According to DLPNO-CCSD(T)/CBS//B3LYP-D4 plus ωB97M-V/SMD solvation, silicon–hydrogen bond cleavage by the OH⁻ ion in water for silicon modeled as a SiH(SiH3)2-H cluster (4 additional explicit H₂O, etchant at 1 mol L⁻¹, associative reaction path) (remark: this method missed its lab check) has a Gibbs energy of the reactant complex relative to the separated reactants (25 °C) of 32.5 kJ/mol, a Gibbs energy of the first transition state relative to the separated reactants (Si-O forms, 25 °C) of 52.2 kJ/mol, a Gibbs energy of the first intermediate relative to the separated reactants (adduct, 25 °C) of 43.9 kJ/mol, a Gibbs energy of the second transition state relative to the separated reactants (Si-H breaks, 25 °C) of 80.6 kJ/mol, a Gibbs energy of the second intermediate relative to the separated reactants (with the bond broken and a new group on the center, 25 °C) of 67.5 kJ/mol and a Gibbs energy of the product complex relative to the separated reactants (25 °C) of -58.3 kJ/mol. At the PBE0-D3(BJ)/SMD//B3LYP-D4 level, Si–O scission (cluster: Si(CH3)(OH)2-OSi(OH)3, model for: low-k OSG, etchant: H3PO4, solvent: water) (3 additional explicit H₂O, etchant at 1 mol L⁻¹, associative reaction path) (remark: this method missed its lab check) shows a Gibbs energy of the reactant complex relative to the separated reactants (25 °C) of 6.2 kJ/mol, a Gibbs energy of the intermediate relative to the separated reactants (adduct, 25 °C) of 69.6 kJ/mol, a Gibbs energy of the second transition state relative to the separated reactants (Si-O breaks and H transfer, 25 °C) of 81.5 kJ/mol and a Gibbs energy of the product complex relative to the separated reactants (25 °C) of 10.2 kJ/mol.